Crystal, Space group, Case, Method, Remark, Result
rutile TiO2, P42/mnm, "interstitial Mo, with the pure elements as reservoirs", r²SCAN with HSE06 band edges, a lower state may be missing; an unsure finite-size correction; not checked against measurements, energy of defect formation with the Fermi level at the gap centre -3.48 eV; thermodynamically stable charge state at EF = E_VBM + Eg/2 6 e
4H-SiC, -, "Ag_C center, Wyckoff position 2b, coordinated by 4 Si at an average distance of 1.88 Å, chemical potentials referenced to the elemental phases (Δμi = 0)", HSE06, not checked against measurements, energy of defect formation with the Fermi level at the gap centre 8.13 eV; thermodynamically stable charge state at EF = E_VBM + Eg/2 2 e; formation energy in the +3 charge state with the Fermi level at the valence band maximum 3.90 eV; formation energy in the +2 charge state with the Fermi level at the valence band maximum 4.99 eV; formation energy in the -1 charge state with the Fermi level at the valence band maximum 11.66 eV
As2Se3, C2/m, "Ni_i center, μi = μi(pure element) for every species", r²SCAN+rVV10 with HSE06 band edges, a lower state may be missing; not checked against measurements, energy of defect formation with the Fermi level at the gap centre 0.36 eV; thermodynamically stable charge state at EF = E_VBM + Eg/2 0.00 e
alpha-quartz SiO2, -, "Sc_Si center, μi = μi(pure element) for every species", r²SCAN with HSE06 band edges, not converged with the cell's size; not checked against measurements, energy of defect formation with the Fermi level at the gap centre 0.40 eV; thermodynamically stable charge state at EF = E_VBM + Eg/2 -1 e
zinc-blende GaP, F-43m, "interstitial As, with the pure elements as reservoirs", r²SCAN with HSE06 band edges, a lower state may be missing; not checked against measurements, energy of defect formation with the Fermi level at the gap centre 4.34 eV; thermodynamically stable charge state at EF = E_VBM + Eg/2 0.00 e
BN, F-43m, "Cl_N center, μi = μi(pure element) for every species", r²SCAN with HSE06 band edges, not converged with the cell's size; an unsure finite-size correction; not checked against measurements, energy of defect formation with the Fermi level at the gap centre 9.12 eV; thermodynamically stable charge state at EF = E_VBM + Eg/2 2 e
MgAl2O4 spinel, Fd-3m, "Cl on O's site, with the pure elements as reservoirs", rev-vdW-DF2 with HSE06 band edges, not converged with the cell's size; not checked against measurements, energy of defect formation with the Fermi level at the gap centre 4.00 eV; thermodynamically stable charge state at EF = E_VBM + Eg/2 1 e
ordered In0.125Al0.875N, Cm, "La_In center, chemically ordered alloy, elemental reservoirs (Δμi = 0 for all species)", r²SCAN with HSE06 band edges, not checked against measurements, energy of defect formation with the Fermi level at the gap centre 0.01 eV; thermodynamically stable charge state at EF = E_VBM + Eg/2 0.00 e
zinc-blende CdTe, F-43m, "vanadium (V, which isn't a vacancy) on Cd's site, with the pure elements as reservoirs", r²SCAN+rVV10 with HSE06 band edges, not checked against measurements, energy of defect formation with the Fermi level at the gap centre 0.77 eV; thermodynamically stable charge state at EF = E_VBM + Eg/2 1 e
tetragonal rutile SnO2, -, "Al_Sn center, μi = μi(pure element) for every species", r²SCAN with HSE06 band edges, not checked against measurements, energy of defect formation with the Fermi level at the gap centre -1.31 eV; thermodynamically stable charge state at EF = E_VBM + Eg/2 -1 e
fluorite CaF2, -, "As_i center, μi = μi(pure element) for every species", rev-vdW-DF2 with HSE06 band edges, a lower state may be missing; not checked against measurements, energy of defect formation with the Fermi level at the gap centre 5.64 eV; thermodynamically stable charge state at EF = E_VBM + Eg/2 1 e
diamond-cubic Ge, -, "Hf_Ge center, μi = μi(pure element) for every species", rev-vdW-DF2 with HSE06 band edges, an unsure finite-size correction; not checked against measurements, energy of defect formation with the Fermi level at the gap centre 1.41 eV; thermodynamically stable charge state at EF = E_VBM + Eg/2 0.00 e
HfZrO4, Cmmm, "Si on O's site, on the 4g site with 1 Hf + 2 Zr neighbours at a mean 2.10 Å, with the pure elements as reservoirs", rev-vdW-DF2 with HSE06 band edges, an unsure finite-size correction; not checked against measurements, energy of defect formation with the Fermi level at the gap centre 4.47 eV; thermodynamically stable charge state at EF = E_VBM + Eg/2 6 e
hexagonal La2O3, -, "Mg_i center, μi = μi(pure element) for every species", r²SCAN with HSE06 band edges, a lower state may be missing; not checked against measurements, energy of defect formation with the Fermi level at the gap centre 0.36 eV; thermodynamically stable charge state at EF = E_VBM + Eg/2 2 e
ordered In0.75Al0.25As, P-43m, "Cu_Al center, chemically ordered alloy, elemental reservoirs (Δμi = 0 for all species)", HSE06, not checked against measurements, energy of defect formation with the Fermi level at the gap centre 2.44 eV; thermodynamically stable charge state at EF = E_VBM + Eg/2 -1 e; formation energy in the 0 charge state with the Fermi level at the valence band maximum 2.69 eV; formation energy in the -1 charge state with the Fermi level at the valence band maximum 2.95 eV; formation energy in the -2 charge state with the Fermi level at the valence band maximum 3.59 eV
ScAl7N8, Cm, "As on N's site, an ordered alloy, on the 2a site with 4 Al neighbours at a mean 1.94 Å, with the pure elements as reservoirs", rev-vdW-DF2 with HSE06 band edges, not checked against measurements, energy of defect formation with the Fermi level at the gap centre 4.24 eV; thermodynamically stable charge state at EF = E_VBM + Eg/2 0.00 e